First-principles data

1. zinc-blende WN, pressure: 8 GPa: SevenNet-0 (machine-learned potential) enthalpy difference with respect to the WC-type structure 401.4 meV atom⁻¹